4H-silicon carbide, substitutional titanium on the carbon site, 4H polytype, hexagonal (h) C site, charge +1, 1 unpaired electron, Ti relaxed off the site, like an interstitial beside a vacancy by PBEsol (remark: from a small supercell, whose images affect the defect strongly) → minimum principal value of the onsite force-constant tensor Φ$_{ii}$ of the titanium atom 19.0 eV/Å², Ti self-force constant in the principal direction of intermediate stiffness 28.7 eV/Å², Ti self-force constant along the stiffest principal axis 28.8 eV/Å²